First-principles data

layered hexagonal (held flat) AlN with Y on 16.7% of the cation sites, clamped to the wurtzite phase's (0001) plane at -3% biaxial strain, one quasi-random Al40Y8N48 cell by PBEsol (remark: not checked against measurements) → energy above the wurtzite film 539.9 meV per formula unit
slab model of the tetragonal Hf₀.₅Zr₀.₅O₂ (101) surface (P42/nmc, free-standing, 6 cation layers), indexed on a 3.6 × 3.6 × 5.2 Å cell, Hf and Zr in alternate planes, bare, doped with 1 Ti for Hf per 45 Å² cell, dopants in the middle layers by r2SCAN+rVV10 (remark: not checked against measurements; the k-mesh can miss a band edge) → ionisation energy (mean of both faces) 7.14 eV, EA (average of both surfaces) 3.63 eV, calculated energy gap (counting any surface states) 3.5 eV
isolated neutral Pd–Pt diatomic system, head-on impact, CM-frame energies, lowest electronic state obtained by scalar-relativistic PBE0 (remark: not checked against measurements) → r_min(E = 300 eV) 0.973 Å, r_min(E = 1000 eV) 0.740 Å, r_min(E = 3000 eV) 0.545 Å
W(NtBu)2(NMe2)2 adsorbed on hydroxylated bixbyite Y2O3(111), with 3.1 bridging OH per nm², not dissociated, surface concentration 0.52E14 cm-2 by r2SCAN+rVV10 (remark: a bond of the surface opens) → d_min(N_ads-Y_surf) 2.50 Å, d_min(W_ads-O_surf) 2.08 Å, largest W-N bond length change, adsorbed minus free molecule 0.192 Å, largest C-N bond length change, adsorbed minus free molecule 0.036 Å, largest C-H bond length change, adsorbed minus free molecule 0.013 Å
α-quartz SiO2 in P3221, P on Si's site, net spin 0 μB at charge +1 and 1 μB at charge 0 by r2SCAN (remark: one charge is never the lowest (negative U); this method missed its lab check) → (0/+1) CTL above the VBM 5.40 eV, (0/+1) CTL below the CBM 1.21 eV
gas-phase dissociation AlBr3(PMe3) → AlBr2(PMe3) + Br by ωB97M-V//ωB97X-D3(BJ) (remark: not checked against measurements) → dissociation energy at 0 K 4.55 eV
Re_2 cluster supported on a WSe₂ monolayer, lowest-lying isomer found, unreacted with the support by HSE06+D3(BJ)//r2SCAN+rVV10 (remark: the same calculation in r2SCAN+rVV10 missed its lab check; rests on an intact structure that is metastable against reacting with the surface) → average adatom–adatom binding energy per atom of the cluster, isolated-adatom reference (positive = attractive) 1.68 eV, dissociation energy for loss of one atom as an isolated adatom 3.36 eV, average energy per atom needed to remove all atoms of the cluster from the surface to vacuum as free atoms 2.46 eV
isolated neutral Ne–Rb diatomic system, zero of energy at infinitely separated atoms, lowest electronic state obtained by scalar-relativistic PBE0 (remark: not checked against measurements) → interaction energy at a separation of 3 Å 0.062 eV
electron-induced heterolytic cleavage IrHCl₃ → IrCl₃⁺ + H⁻ in the gas phase by B2GP-PLYP-D3(BJ)//ωB97X-D3(BJ) (remark: not checked against measurements; a ground state's spin is unsure) → 0 K thermochemical threshold energy 11.39 eV
perovskite SrTiO₃ with 1 W substituting for Ti and 1 Sr vacancy per 4 formula units, lowest-energy configuration found, zero stress, space group P1, pseudocubic axes with a ≤ b ≤ c by r2SCAN+rVV10 (remark: not checked against measurements; omits the quantum motion that keeps real SrTiO3 non-polar; includes local shifts around the defects) → average Ti polar off-centering along a 0.022 Å, site-averaged Ti polar displacement δb 0.061 Å, mean polar displacement Δ_Ti along c 0.124 Å
the gas-phase dissociative electron attachment e⁻ + SO2(OH) → SO2⁻ + OH by B2GP-PLYP-D3(BJ)//ωB97X-D3(BJ) (remark: not checked against measurements) → 0 K thermochemical threshold energy -0.08 eV
ruthenium atom replacing platinum in a free-standing 1T-PtS₂ monolayer by r2SCAN+rVV10 + spin-orbit coupling (remark: such values missed their lab check) → (0/+1) CTL above the VBM 0.00 eV, (0/+1) CTL below the CBM 2.02 eV, absolute (+1/0) transition level (vacuum level = 0) -6.60 eV, (-1/0) CTL above the VBM 1.20 eV, (-1/0) CTL below the CBM 0.81 eV, absolute (0/-1) transition level (vacuum level = 0) -5.40 eV
ZrO₂ with the tetragonal P42/nmc structure, polar-phase (101) in-plane lattice, ε∥ = -1%, this phase in its lowest-energy epitaxial orientation by PBEsol (remark: not checked against measurements) → calculated energy gap 4.0 eV
gaseous Ta(iPr)Cl4, name: tetrachloro(isopropyl)tantalum by ωB97X-D3(BJ) → maximum bond angle θ(Cl-Ta-Cl) 175 degrees
wz-ZnO with 2.08% of the O sites vacant and no compensating defects, variable-cell relaxation to zero stress, Zn₄₈O₄₇ supercell, single-domain state by r2SCAN+rVV10 (remark: not checked against measurements) → e33 1.27 C/m2, e31 -0.64 C/m2, e15 -0.49 C/m2, e31,eff of a substrate-clamped thin film -1.29 C/m2
amorphous Si2N2O, reaction Si-N + H2O → Si-OH + H-N of one molecule with one Si-N bond, at one 1.88 Å bond picked for a low transition state, with the attacked Si bonded to 4 N, and the leaving N to 3 Si at angles of 89° and 156° to the bond by rev-vdW-DF2 on r2SCAN+rVV10 geometries (remark: barely checked against measurements; a learned potential made the glass; other bonds change too; probably about 0.2 eV too low, to judge by coupled cluster on molecules) → barrier height ΔE‡ relative to the infinitely separated molecule and glass 0.31 eV, reaction barrier measured from the molecule's most stable state beside the bond 0.16 eV
HfZrO4 in Pc, Y on Hf's site next to interstitial H, polar orthorhombic phase, Hf and Zr in alternate (001) planes, charge -2, C1 symmetry, local vibrational mode: the 3rd highest of 3 by HSE06 at r2SCAN's lattice → harmonic wavenumber ν̃ 1119 cm^-1
wurtzite BeO in P63mc, Cl on O's site, charge +1, no free-carrier scattering, 1e20 defects/cm³, averaged over directions by r2SCAN + T-matrix and Boltzmann transport (remark: this method missed its lab check on dopants that give free carriers; the defect's scattering is probably a little low) → κL (300 K, defect IFC perturbation only) 239 W/mK
dimer-reconstructed Si(100)-(2×1) surface with each dimer atom capped by one F, etch step F2(g) → F (on a further Si) + F (on its neighbour Ge and a further Si), with the surface's Ge-Si parted (the first reaction of F2 near the Si-Ge dimer bond of (*Ge)2(*GeF)SiF; Ge in place of three of the site's Si neighbours), 1.18 nm² surface cell by HSE06-D3(BJ)//r2SCAN+rVV10 (remark: not checked against measurements) → E_ads before reaction (negative = bound) 0.01 eV, ΔE_rxn (separated reactants → product) -5.52 eV
IGZO in P2/m, (Sn_Ga–Fᵢ) defect complex, Ga and Zn ordered in rows, charge +1, spin 1/2, about Cs symmetry, nucleus: Ga with 4 O at 1.81 to 1.86 Å, 1.81 Å from the atom with the most spin by PBEsol on HSE06 geometries → ⁶⁹Ga quadrupole coupling constant 17.7 MHz, local spin population from Voronoi analysis -0.004 electrons
the reaction ZrCpCl2* → ZrCl2* + (Cp)* on Si-terminated ZrSi2(021) (axes c < a < b) by r2SCAN+rVV10//rev-vdW-DF2 (remark: the same calculation in rev-vdW-DF2 missed its lab check; close to its periodic image, so may depend on the cell's size; the barrier may be too low, as DFT didn't follow the whole path; a much lower path may exist) → activation energy from the adsorbed reactant 2.12 eV
NH₂CH₂CH₂NH* → NH₂CH₂CH₂N* + H* on Al/Ni-terminated NiAl(110) by harmonic transition-state theory on rev-vdW-DF2 (remark: this method missed its lab check on barriers) → decadic logarithm of the forward rate coefficient in s⁻¹ at 200 °C 4.7, decadic logarithm of the forward rate coefficient in s⁻¹ at 300 °C 6.2, decadic logarithm of the forward rate coefficient in s⁻¹ at 400 °C 7.3, log10 of the site-normalized backward rate constant in s⁻¹ at unit coverages, 300 °C 2.9
AlF₃(s) in R-3c, etch reaction AlF3(s) + NH3(g) → AlF2(NH2)(g) + HF(g) by rev-vdW-DF2//r2SCAN+rVV10 (remark: only r2SCAN+rVV10 has a lab check's verdict) → ΔE_overall per atom removed 3.66 eV
gas-phase oxygen transfer Rh(acac)(CO) + N2O → RhO(acac)(CO) + N2, acac: acetylacetonate by ωB97M-V//ωB97X-D3(BJ) (remark: spin-contaminated) → Eckart tunneling coefficient of the highest-lying TS along the singlet reaction path at 100 °C 1.5, Eckart tunneling coefficient of the highest-lying TS along the singlet reaction path at 200 °C 1.3, Eckart tunneling coefficient of the highest-lying TS along the singlet reaction path at 300 °C 1.2, Eckart tunneling coefficient of the highest-lying TS along the singlet reaction path at 400 °C 1.1